- Co4RbSb12 (Im-3): r2SCAN+rVV10 formation enthalpy -0.18 eV atom⁻¹
- ordered NaIn0.5Al0.5S2 (I-4): r2SCAN+rVV10 formation enthalpy -1.24 eV atom⁻¹
- Ga7NiCu8O16 (P1): r2SCAN formation enthalpy -1.28 eV atom⁻¹
- Sm2SeS2 (Immm): r2SCAN+rVV10 formation enthalpy -2.30 eV atom⁻¹
- Ni2Si3 (Pnma): r2SCAN formation enthalpy -0.22 eV atom⁻¹
- MnPSe3 (manganese phosphorus triselenide) (C2/m): r2SCAN+rVV10 formation enthalpy -0.50 eV atom⁻¹
- SnHf2B (P63/mmc): r2SCAN formation enthalpy -0.64 eV atom⁻¹
- MgTiN2 (R-3m): r2SCANh formation enthalpy -1.59 eV atom⁻¹
- Ca2Zn15Al2 (R-3m): r2SCAN formation enthalpy -0.21 eV atom⁻¹
- AlGePo (R-3m): r2SCAN+D4 formation enthalpy -0.17 eV atom⁻¹
- SrMgP2O7 (strontium magnesium pyrophosphate) (P21/c): HSE06 formation enthalpy -2.80 eV atom⁻¹
- SrRuO4 (I41/a): r2SCAN formation enthalpy -1.81 eV atom⁻¹
- Li2GeVO5 (P4/nmm): r2SCAN+rVV10 formation enthalpy -2.35 eV atom⁻¹
- ErAsSe (Pnma): r2SCAN formation enthalpy -1.64 eV atom⁻¹
- VMn2Ge (Fm-3m): r2SCAN+rVV10 formation enthalpy -0.27 eV atom⁻¹
- SnScNd (I4/mmm): r2SCAN formation enthalpy -0.77 eV atom⁻¹
- Cu2ZnSiSe4 (Pc): HSE06 formation enthalpy -0.56 eV atom⁻¹
- scheelite zirconium germanate: HSEsol formation enthalpy -2.77 eV atom⁻¹
- Rb2SiF6 (rubidium hexafluorosilicate) (Fm-3m): r2SCAN+rVV10 formation enthalpy -3.46 eV atom⁻¹ [experiment: formation enthalpy -678.4 kcal/mol, or -3.269 eV/atom (298 K)]
- Zn3Ag2Ca (Cmmm): r2SCAN formation enthalpy -0.23 eV atom⁻¹
- In3GeO6 (Cmc21): r2SCAN formation enthalpy -1.67 eV atom⁻¹
- GaSiS3 (P-31m): r2SCAN+rVV10 formation enthalpy -0.65 eV atom⁻¹
- Sr3WO6 (tristrontium tungstate) (P21/c): HSE06 formation enthalpy -2.78 eV atom⁻¹
- Rh3HfC (Pm-3m): r2SCAN+rVV10 formation enthalpy -0.37 eV atom⁻¹
- InHgCuTe3 (I-42d): HSE06 formation enthalpy -0.38 eV atom⁻¹
- Fe2Co2Al (R-3m): r2SCAN+rVV10 formation enthalpy -0.28 eV atom⁻¹
- Mg5O6H2 (P-3m1): r2SCAN+rVV10 formation enthalpy -2.58 eV atom⁻¹
- CrRh7 (Fm-3m): r2SCAN formation enthalpy -0.09 eV atom⁻¹
- ZnLi2F4 (P4122): PBE0 formation enthalpy -2.83 eV atom⁻¹
- Sc7SbSe5 (Cmcm): r2SCAN+rVV10 formation enthalpy -1.61 eV atom⁻¹
- SbTe2 (P-3m1): r2SCAN+rVV10 formation enthalpy -0.04 eV atom⁻¹
- antiperovskite InTi3N: r2SCAN+rVV10 formation enthalpy -1.01 eV atom⁻¹